DFT results

With DFT (PBE), we obtain for ZrSbH3 (Cmcm) a volume of 12.1 Å³ per atom.